{"compound": "tetragonal GaInO6Te", "space_group": "P42nm, tetragonal", "system": "temperature: 300", "method": "DFT-r2SCAN", "c-axis phonon thermal conductivity κph at T = 300 K (Boltzmann transport equation, r²SCAN meta-GGA) [W/(m·K)]": 14.19}
{"compound": "WMoO6", "space_group": "Pc", "system": "temperature: 300", "method": "DFT-r2SCAN", "c-axis phonon thermal conductivity κph at T = 300 K (Boltzmann transport equation, r²SCAN meta-GGA) [W/(m·K)]": 4.84}
{"compound": "NaLaFe6Pt2Sb24", "space_group": "R-3", "system": "temperature: 300", "method": "DFT-r2SCAN", "c-axis phonon thermal conductivity κph at T = 300 K (Boltzmann transport equation, r²SCAN meta-GGA) [W/(m·K)]": 3.16}
{"compound": "rhombohedral Pt3Rb4S5", "space_group": "R-3, rhombohedral", "system": "temperature: 300", "method": "DFT-r2SCAN", "c-axis phonon thermal conductivity κph at T = 300 K (Boltzmann transport equation, r²SCAN meta-GGA) [W/(m·K)]": 0.25}